Calculated properties

Task: estimate the HSE06 ΔSCF on r2SCAN+rVV10 geometries result for a surface Si atom (bonded to F and 2 O, and to O of the adsorbate; 1.2 Å below the adsorbate-free surface's top heavy atom) beside reacted butanal (inserted into a surface Si-O bond) on amorphous SiO2 with 4.1 F per nm² (coverage 0.69 per nm²) (remark: its lab check passed, but had no case like this; one small patch, and a learned potential made the glass; the surface is metastable, as it has a lower form; other products may be lower).
Answer: Si 2p3/2 binding energy (referenced to the vacuum level of the adsorbate-free surface, calibrated to one measured line) 109.50 eV and binding energy offset of the silicon 2p3/2 photoemission peak from the substrate's own peak -0.07 eV

Task: estimate the HSE06 ΔSCF on r2SCAN+rVV10 geometries result for a Si atom (bonded to 4 F, and to O of the surface) of intact adsorbed SiF4 on clean (100)-oriented MgO surface (adsorbed at an areal density of 0.71/nm²) (remark: its lab check passed, but had no case like this).
Answer: Si 2p3/2 binding energy (referenced to the vacuum level of the adsorbate-free surface, calibrated to one measured line) 108.88 eV